Calculated properties

At the r²SCAN+SOC level, MnPdPtGa (#119) shows a Mn orbital moment for magnetization along the c axis of 0.017 Bohr magnetons and an orbital moment per Mn atom (M ∥ a) of 0.026 Bohr magnetons.
At the r²SCAN+SOC level, La2MnGe3 (#25) shows an orbital moment per Mn atom (M ∥ a) of 0.015 Bohr magnetons and an orbital magnetic moment of manganese with spins along the b axis of 0.003 Bohr magnetons.
At the r²SCAN+SOC level, LiBa3Ru2O9 (#63) shows an orbital moment per Ru atom (M ∥ a) of -0.045 Bohr magnetons and a Ru orbital moment for magnetization along the c axis of -0.019 Bohr magnetons.
At the r²SCAN+SOC level, TlMnSnCl5 (#15) shows a m_orb(Mn) for M ∥ [1 0 0.04] of 0.005 Bohr magnetons and an orbital magnetic moment of manganese with spins along the b axis of 0.005 Bohr magnetons.
At the r²SCAN+SOC level, Fe3NiPt4 (Pmma) shows an orbital moment per Ni atom (M ∥ a) of 0.028 Bohr magnetons and a Ni orbital moment for magnetization along the c axis of 0.036 Bohr magnetons.
At the r²SCAN+SOC level, Ti6Fe5Ir (#71) shows an orbital magnetic moment of iridium with spins along the b axis of 0.028 Bohr magnetons.
According to r²SCAN+SOC, Mn2FeS4 (#74) has an orbital magnetic moment of iron with spins along the b axis of 0.043 Bohr magnetons and an orbital moment per Fe atom (M ∥ a) of 0.042 Bohr magnetons.
According to r²SCAN+SOC, Fe4Pd3Pt (#51) has a Pt orbital moment for magnetization along the c axis of 0.100 Bohr magnetons.
At the r²SCAN+SOC level, CuCrHfS4 (#8) shows an orbital magnetic moment of chromium with spins along the b axis of -0.018 Bohr magnetons and a m_orb(Cr) for M ∥ [−0.06 0 1] of -0.019 Bohr magnetons.
According to r²SCAN+SOC, Hf2MnGa3 (#194) has a μ_orb of Hf (spins ∥ [120]) of -0.016 Bohr magnetons, a μ_orb of Mn (spins ∥ [120]) of 0.011 Bohr magnetons and a Hf orbital moment for magnetization along the c axis of -0.017 Bohr magnetons.
At the r²SCAN+SOC level, ZrMnCo2Ir2Al2 (#115) shows a Mn orbital moment for magnetization along the c axis of 0.048 Bohr magnetons, a Co orbital moment for magnetization along the c axis of 0.017 Bohr magnetons, an Ir orbital moment for magnetization along the c axis of -0.018 Bohr magnetons, an orbital moment per Zr atom (M ∥ a) of -0.008 Bohr magnetons and an orbital moment per Mn atom (M ∥ a) of 0.050 Bohr magnetons.
At the r²SCAN+SOC level, RbPbMnBr5 (#15) shows a m_orb(Mn) for M ∥ [1 0 0.23] of 0.015 Bohr magnetons and an orbital magnetic moment of manganese with spins along the b axis of 0.013 Bohr magnetons.
According to r²SCAN+SOC, Mn2FeZnC (#123) has a μ_orb of Mn (spins ∥ [1 −1 0]) of 0.010 Bohr magnetons, a μ_orb of Fe (spins ∥ [1 −1 0]) of 0.039 Bohr magnetons, a m_orb(Mn) for M ∥ [0.23 0.23 1] of 0.007 Bohr magnetons and a m_orb(Fe) for M ∥ [0.23 0.23 1] of 0.051 Bohr magnetons.
According to r²SCAN+SOC, MgMnPd14 (#123) has a Mn orbital moment for magnetization along the c axis of 0.013 Bohr magnetons and an orbital moment per Mn atom (M ∥ a) of 0.015 Bohr magnetons.
According to r²SCAN+SOC, PbBiFeTiO6 (#44) has an orbital magnetic moment of iron with spins along the b axis of 0.019 Bohr magnetons and an orbital moment per Fe atom (M ∥ a) of 0.019 Bohr magnetons.
At the r²SCAN+SOC level, CaFe4Al8 (I4/mmm) shows a Fe orbital moment for magnetization along the c axis of 0.059 Bohr magnetons and an orbital moment per Fe atom (M ∥ a) of 0.050 Bohr magnetons.
At the r²SCAN+SOC level, NiRhPd (I4mm) shows a Rh orbital moment for magnetization along the c axis of 0.063 Bohr magnetons, a Pd orbital moment for magnetization along the c axis of 0.034 Bohr magnetons, an orbital moment per Rh atom (M ∥ a) of 0.073 Bohr magnetons and an orbital moment per Pd atom (M ∥ a) of 0.029 Bohr magnetons.
According to r²SCAN+SOC, Mg3FePd12 (#123) has a Fe orbital moment for magnetization along the c axis of 0.062 Bohr magnetons and an orbital moment per Fe atom (M ∥ a) of 0.058 Bohr magnetons.
According to r²SCAN+SOC, Sc2Fe3Ru (#194) has a Fe orbital moment for magnetization along the c axis of 0.046 Bohr magnetons, a Ru orbital moment for magnetization along the c axis of 0.022 Bohr magnetons and an orbital moment per Fe atom (M ∥ a) of 0.048 Bohr magnetons.
At the r²SCAN+SOC level, Sc3Co (#63) shows an orbital magnetic moment of cobalt with spins along the b axis of 0.038 Bohr magnetons.
According to r²SCAN+SOC, V2NiPd6 (#69) has an orbital moment per V atom (M ∥ a) of 0.022 Bohr magnetons and an orbital moment per Ni atom (M ∥ a) of 0.048 Bohr magnetons.
According to r²SCAN+SOC, ScZrCoNi (#216) has an orbital moment per Ni atom (M ∥ a) of 0.034 Bohr magnetons.
According to r²SCAN+SOC, Ni8PtGe2 (#71) has an orbital moment per Pt atom (M ∥ a) of 0.020 Bohr magnetons.
At the r²SCAN+SOC level, SrHfNi10 (#47) shows an orbital moment per Hf atom (M ∥ a) of -0.011 Bohr magnetons and an orbital magnetic moment of hafnium with spins along the b axis of -0.013 Bohr magnetons.